Simulation summary

compound  symmetry  system  functional  remark  result
tetragonal STO  I4/mcm  ($\mathrm{Mg_{Ti}}$ + $\mathrm{F_{O}}$) complex, charge 0, spin 1/2, on the O site with 4 Sr and 2 Ti at a mean 2.49 Å, about C1 symmetry, nucleus: F with 1 Mg at 2.02 Å, 1 Ti at 2.13 Å and 2 Sr at 2.63 Å, part of the defect, 2.84 Å from the atom with the most spin  DD-PBE0 on HSE06 geometries  this charge is never the stable one; some of the distortion may be the host's own  isotropic ¹⁹F hyperfine coupling constant -6.55 MHz; ¹⁹F dipolar hyperfine coupling T (A∥ = A$_{iso}$ + 2T) 1.58 MHz; Voronoi spin population of the atom -0.001 electrons
ClF$_{3}$ on chlorinated monoclinic HfO$_{2}$($\bar{1}$11) with 2.3 terminal and 6.9 bridging Cl per nm²  -  coverage 0.76 × 10¹⁴ cm⁻², molecular state  RPBE-D3//r2SCAN+rVV10  not checked against measurements; partly dissociated, with a bond stretched by over 18%; at best metastable, as a reacted form is lower in r2SCAN+rVV10  adsorption energy, defined as E(adsorbate/surface) − E(surface) − E(free adsorbate) -0.27 eV
c-boron nitride  -  $\mathrm{B_{N}}$, total spin moment of 2 μB in the 0 charge state and 1 μB in the -1 charge state  HSE06  the spin is unsure  ΔQ (0/-1) 0.65 amu^½ Å; maximum atomic displacement between charge states 0 and -1 0.10 Å
zircon-type ZrSiO$_{4}$  -  $\mathrm{V_{O}}$, total spin moment of 0 μB in the 0 charge state and 1 μB in the -1 charge state  HSE06  such values missed their lab check  reorganisation energy λ for q = 0, starting at the q = -1 equilibrium geometry 0.84 eV; S (q = 0, from the q = -1 geometry) 16; effective phonon energy ħΩ in charge state 0, along the 0/-1 configuration coordinate 41 meV; effective phonon energy ħΩ in charge state -1, along the 0/-1 configuration coordinate 38 meV; emission linewidth at 0 K for hole capture by the -1 charge state 0.53 eV